crystal  symmetry  system  experiment  functional  remark  result
NiPt3Ti4Ge4  R3m  (0001) plane strained biaxially by +3%  -  mBJ  -  hole conductivity effective mass (directional harmonic mean) 0.752 m_e
Be3HgCdSe5  Imm2  ε_[100] = -2.4%, uniaxial  -  vdW-DF2  -  hole conductivity effective mass (directional harmonic mean) 0.339 m_e
YNbO4  P-4m2  at 12 GPa  -  revPBE  -  hole conductivity effective mass (directional harmonic mean) 1.356 m_e
Zn3HgS3Se  P3m1  uniaxial [1-100] strain of +3%, laterally clamped  -  PBEsol  -  hole conductivity effective mass (directional harmonic mean) 0.301 m_e; E_strained − E_unstrained 5.226 meV atom⁻¹; uniaxial stress (tension positive) 2.908 GPa
ScY2BN4  Cm  -  -  revPBE  -  hole conductivity effective mass (directional harmonic mean) 1.762 m_e
VTa3O10  Pm  -  -  AM05  -  hole conductivity effective mass (directional harmonic mean) 3.056 m_e
Ba3S2Se  P-6m2  -  -  GLLB-SC  -  hole conductivity effective mass (directional harmonic mean) 1.075 m_e
β-quartz SiO2  -  -  -  PBE  doubtful  hole conductivity effective mass (directional harmonic mean) 2.679 m_e
AlLiO2  R-3m  -  -  r2SCAN  doubtful  hole conductivity effective mass (directional harmonic mean) 1.292 m_e
Zr2AlLiO6  Pmm2  -  -  PBEsol  doubtful  hole conductivity effective mass (directional harmonic mean) 1.902 m_e
ZnCd3Mg2Te6  C222  ε_[100] = +0.5%, uniaxial  -  r2SCAN  -  hole conductivity effective mass (directional harmonic mean) 0.323 m_e; E_strained − E_unstrained 0.063 meV atom⁻¹; uniaxial stress (tension positive) 0.138 GPa
ZrHf3O8  P-4m2  -  -  PBEsol  doubtful  hole conductivity effective mass (directional harmonic mean) 2.071 m_e
WMoS4  P-6m2  (0001) plane strained biaxially by +0.8%  -  GFN1-xTB (tight binding)  doubtful: it relaxed to a cell whose proportions differ from the given one's by over 8%  hole conductivity effective mass (directional harmonic mean) 0.696 m_e; E_strained − E_unstrained 1.485 meV atom⁻¹; average in-plane normal stress (+ tensile, − compressive) 1.676 GPa
Zn5SSe4  R3m  (0001) plane strained biaxially by +1%  -  PBE+D3(BJ)  -  hole conductivity effective mass (directional harmonic mean) 0.262 m_e
H2SeO4  P212121  uniaxial [010] strain of +1%, laterally clamped  -  r2SCAN+D3(BJ)  doubtful  hole conductivity effective mass (directional harmonic mean) 4.637 m_e
Al3AsSb2  P3m1  (10-10)-plane biaxial strain: -3%, cell clamped out of plane  -  PBEsol  -  hole conductivity effective mass (directional harmonic mean) 0.208 m_e; E_strained − E_unstrained 23.16 meV atom⁻¹; average in-plane normal stress (+ tensile, − compressive) -4.791 GPa
fluorite TiO2  Fm-3m  -  TiO2 (anatase, I41/amd): hole mass 0.8 m_e  PBE  -  hole conductivity effective mass (directional harmonic mean) 0.575 m_e
InScO3  R-3c  -  -  r2SCAN  -  hole conductivity effective mass (directional harmonic mean) 0.829 m_e
Sc2YLaO6  P4/mmm  -  -  PBE  -  hole conductivity effective mass (directional harmonic mean) 0.721 m_e
zinc-blende AlP  F-43m  +1.6% biaxial strain in the (110) plane  -  GLLB-SC  -  hole conductivity effective mass (directional harmonic mean) 0.389 m_e
AlBN2  Pmma  at 1.5 gigapascals  -  rev-vdW-DF2  doubtful  hole conductivity effective mass (directional harmonic mean) 1.986 m_e
AuKO2  Cmcm  ε_[001] = -1%, uniaxial  -  PBE+D3  doubtful  hole conductivity effective mass (directional harmonic mean) 2.509 m_e
Cd2Pb8S5Te5  Cm  -  -  r2SCAN  doubtful  hole conductivity effective mass (directional harmonic mean) 0.506 m_e
ZrGa2BaO6  R32  -  -  PBEsol  -  hole conductivity effective mass (directional harmonic mean) 1.282 m_e